{"compound": "gas-phase reaction SnMe3Br → SnMe2Br + Me", "method": "PBE0-D3(BJ)", "d_reactant(Sn-C), leaving ligand [Å]": 2.136, "total Mayer-Wiberg bond order to the leaving ligand": 0.88, "relaxed force constant (1/compliance constant) of the scissile bond [N/m]": 218, "net charge on the dissociating ligand in the undissociated reactant from Bader analysis [e]": -0.35, "D_e to unrelaxed fragments [kJ/mol]": 325}
{"compound": "Ca_i in amorphous Si₃N₄", "system": "charge +2, Fermi level at mid-gap, mean over cells' lowest sites", "method": "DD-PBE0 on r²SCAN geometries", "remark": "not checked against measurements; a learned potential made the glass; the guest binds to a flaw of the glass in some cells", "solution energy referenced to the isolated Ca atom [eV]": -3.39}